Within DFT (LDA), a slab model of the (110) surface of Co1 Si1 V1 (~12 Å thick, indexed on the ordered crystal's axes, outermost Si replaced by Ga) (remark: doubtful) is found to have an E<sub>vac</sub> − E<sub>F</sub> of 4.53 eV.
A (110) film of Ti2HgSn (about 7 Å thick ({101} on the underlying tetragonal axes)) was studied in DFT-PBE, where its E<sub>vac</sub> − E<sub>F</sub> equals 4.19 eV.
Within r²SCAN+rVV10, a slab model of the (100) surface of Al6 Co1 (roughly 9 Å in thickness, a {310} face of the cubic parent, outermost aluminum substituted with ruthenium) is found to have an E<sub>vac</sub> − E<sub>F</sub> of 4.74 eV.
Within DFT-PBEsol, Ir1 Zr2(101) (space group I4/mcm) (6.4 Å thin film) is found to have an E<sub>vac</sub> − E<sub>F</sub> of 3.90 eV.